Calculated properties

| Compound | Case | Theory | Mean Bader charge of Fe [e] | Mean Bader charge of Hf [e] | Mean Bader charge of Zr [e] | Mean Bader charge of O [e] |
|---|---|---|---|---|---|---|
| Fe:Hf0.5Zr0.5O2 in the antipolar Pbca phase, 12.5 cation% Fe, with compensating V_O on 3.12% of O sites | unstressed, disorder represented by a single Hf14Zr14Fe4O62 quasirandom cell | r2SCAN+rVV10 | 1.86 | 2.72 | 2.69 | -1.34 |